DFT results

Crystal; System; Functional; Remark; Result
gaseous YOF⁺; doublet, cation of: fluorooxoyttrium; ωB97X-D3(BJ); -; vibrational zero-point energy 0.090 eV
amorphous Al2O3 surface bearing 7.2 OH groups per nm²; "reaction HfCpCl3 → Hf(C5H5)Cl2* + Cl* (with one of the surface's OH pulled off it and onto the Hf in the product's settled form; HfCpCl3 = trichloro(cyclopentadienyl)hafnium), supercell area of 1.11 nm²"; ωB97M-V//r2SCAN+rVV10; "r2SCAN+rVV10 missed its lab check on barriers; includes a surface proton's move; one patch of a glass that a learned potential made; other bonds change too; the saddle may be that of another motion; the slab has a lower form"; barrier height measured from the adsorbed state 0.92 eV